{"compound": "CdHgZn2S4", "space_group": "No. 8", "system": "at 6 GPa", "method": "MACE-MPA-0 (machine-learned potential)", "volume [Å^3/atom]": 21.4}
{"compound": "chalcopyrite MgSiN2", "space_group": "No. 122", "method": "PET-OMAD-S (machine-learned potential)", "volume [Å^3/atom]": 10.6}
{"compound": "InAlO3", "space_group": "No. 161", "system": "+4.5% biaxial strain in the (11-20) plane", "method": "PBE+D3", "volume [Å^3/atom]": 11.0}
{"compound": "NbReS2Te2", "space_group": "No. 31", "system": "+1.2% biaxial strain in the (001) plane", "method": "r²SCAN+D3(BJ)", "volume [Å^3/atom]": 22.5}
{"compound": "GeSnO4", "space_group": "No. 65", "method": "MACE-MPA-0+D3(BJ) (machine-learned potential)", "volume [Å^3/atom]": 10.9}
{"compound": "CSi2", "space_group": "No. 164", "system": "-0.75% uniaxial strain along [11-20]", "method": "GFN1-xTB (tight binding)", "remark": "doubtful: it relaxed to a cell whose proportions differ from the given one's by over 8%", "volume [Å^3/atom]": 14.4}
{"compound": "AgGaSeTe", "space_group": "P3m1", "system": "-2.4% uniaxial strain along [0001]", "method": "GGA-PBEsol", "volume [Å^3/atom]": 21.9}
{"compound": "In6GaSbAs6", "space_group": "No. 160", "method": "GGA-PBEsol", "volume [Å^3/atom]": 28.3}